{"formula": "GaTeI", "sg": "Pna21", "case": "gap: own, wavelength: 589, thickness: 500", "xc": "r2SCAN with independent particles and rev-vdW-DF2's gap, at long wavelengths", "long-wave refractive index by independent particles": 2.83, "long-wave birefringence by independent particles": 0.084}
{"formula": "KMoAsO6", "sg": "P312", "case": "gap: G0W0, wavelength: 589, thickness: 500", "xc": "r2SCAN with independent particles and G0W0's gap, at long wavelengths", "long-wave refractive index by independent particles": 1.97, "long-wave birefringence by independent particles": 0.187}